DFT results

With PBEsol+D3(BJ), we obtain for Mg2Cd3Hg3Se2Te6 (P1, No. 1) (remark: doubtful: it includes the strain energy of another functional's geometry) an energy of mixing from MgCd3SeTe3 and MgHg3SeTe3 in the Cm structure of -1.075 meV/atom.